DFT results

Calculations on tetragonal CdIn2GeAs4 (I-42m) with r2SCAN+rVV10 yield a shear modulus of 30 GPa and a Young's modulus of 77 GPa.

With r²SCAN, we obtain for Mn2PbAs (P-3m1) a formation energy of -0.16 eV per atom.

Calculations on monoclinic InVTe3 (P2_1/m) with r2SCAN+rVV10 yield a volume of 30.0 Å³ per atom.

Calculations on monoclinic MgZn4VO6 (C2/m) with r2SCAN+U yield a shear modulus of 82 GPa and a Young's modulus of 215 GPa.

Calculations on tetragonal W4Si (I4/m) with r²SCAN yield a formation energy of 0.03 eV per atom.

Calculations on triclinic Ni6CoMn8O23F (P1) with HSE06 yield a computed band gap of 2.29 eV.

With r²SCAN, we obtain for tetragonal Ba3Ru2O7 (I4/mmm) a formation energy of -2.19 eV per atom.

Calculations on tetragonal La3MnPO3Te (P4/nmm) with HSE06 yield a largest atomic moment of 4.10 μB and a magnetisation of 0.00 T.

Calculations on triclinic Be3Bi2P4 (P1) with r2SCAN+rVV10 yield a density of 5.23 g/cm³, an energy above competing phases of 60 meV/atom, a cohesive energy of 3.67 eV/atom and a states at Fermi level of 0.05 per eV per atom.

With HSE06, we obtain for Lu2BeO4 (Fd-3m) a computed least direct gap of 3.59 eV.

Calculations on triclinic WAl2As4 (P1) with r2SCAN+rVV10 yield a density of 6.31 g/cm³, an energy above competing phases of 256 meV/atom, a cohesive energy of 4.15 eV/atom and a states at Fermi level of 0.10 per eV per atom.

With r²SCAN, we obtain for monoclinic ScMo(BO3)2 (C2/c) a magnetic moment of 0.00 μB per atom.

Calculations on Ge2ON2 (P-1) with r²SCAN yield a formation energy of -0.50 eV per atom.

With r2SCAN+U, we obtain for a rhombohedral Na2Ni3Cl8(11-23) slab (R-3m) a surface energy of 0.30 J/m².

Calculations on a tetragonal Fr2SrCdAt6(121) slab (I4/m) with r2SCAN+rVV10 yield a surface energy of 0.24 J/m².

Calculations on trigonal CuAu2TiSe4 (P-3) with r2SCAN+rVV10 yield a largest atomic moment of 0.05 μB, a magnetisation of 0.01 T and a size of the spin polarisation at Fermi level of 8 %.